PBE gives cubic elpasolite K2NaCrF6 a net moment of 0.00 μB per atom.
r²SCAN+rVV10 predicts that YbF2 (Fm-3m) has a net moment of 0.00 μB per atom.
r2SCAN gives monoclinic Mn3P4 (#12) a net moment of 0.00 μB per atom.
r2SCAN predicts that C14 Laves phase Li2Ca has a net moment of 0.00 μB per atom.
r²SCAN+U predicts that orthorhombic NiWO4 (#63) has a net moment of 0.00 μB per atom.
PBE gives orthorhombic La2O2(CO3) (#63) a net moment of 0.00 μB per atom.
r2SCAN predicts that rhombohedral NaYTc2O6 (#146) has a net moment of 0.00 μB per atom.
PBE predicts that high-temperature clinopyroxene LiCrSi2O6 has a net moment of 0.00 μB per atom.